According to DFT (r2SCAN), LiCuAl (Imma) has a width of the spectral range with hyperbolic behavior of 0.00 eV, a metric chroma (C*) of 4, a L* of 84, a CIELAB a* of -3, a b* color value (+ yellow, − blue) of 2 and a minimum principal-axis plasma energy ħω_p,min of 4.77 eV. According to DFT (r2SCAN), ordered Mg0.6Hg0.4 (P4/mbm) has a width of the spectral range with hyperbolic behavior of 0.00 eV, a metric chroma (C*) of 3, a L* of 90, a CIELAB a* of 3, a b* color value (+ yellow, − blue) of -2 and a minimum principal-axis plasma energy ħω_p,min of 6.99 eV. According to DFT (r2SCAN), LuNi (Pnma) has a width of the spectral range with hyperbolic behavior of 0.00 eV, a metric chroma (C*) of 4, a L* of 80, a CIELAB a* of 0.00, a b* color value (+ yellow, − blue) of 4 and a minimum principal-axis plasma energy ħω_p,min of 3.05 eV. At the r²SCAN+rVV10 level, hexagonal LuSi2 shows a width of the spectral range with hyperbolic behavior of 0.00 eV, a metric chroma (C*) of 3, a L* of 87, a CIELAB a* of 0.00, a b* color value (+ yellow, − blue) of 3 and a minimum principal-axis plasma energy ħω_p,min of 5.87 eV. At the DFT (r2SCAN) level, perovskite SrPdH3 shows a width of the spectral range with hyperbolic behavior of 0.00 eV and a minimum principal-axis plasma energy ħω_p,min of 5.57 eV. According to r²SCAN+rVV10, LiSrBi2Br (I4/mmm) has a width of the spectral range with hyperbolic behavior of 1.56 eV, a metric chroma (C*) of 10, a L* of 84, a CIELAB a* of 0.00, a b* color value (+ yellow, − blue) of 10 and a minimum principal-axis plasma energy ħω_p,min of 0.39 eV. At the DFT (r2SCAN) level, ScGa (Pm-3m) shows a width of the spectral range with hyperbolic behavior of 0.00 eV, a metric chroma (C*) of 1, a L* of 81, a CIELAB a* of 1, a b* color value (+ yellow, − blue) of 1 and a minimum principal-axis plasma energy ħω_p,min of 3.81 eV. According to DFT (r2SCAN), Mg3Au2Sn3 (Imm2) has a width of the spectral range with hyperbolic behavior of 0.00 eV, a metric chroma (C*) of 32, a L* of 69, a CIELAB a* of 32, a b* color value (+ yellow, − blue) of -3 and a minimum principal-axis plasma energy ħω_p,min of 5.00 eV.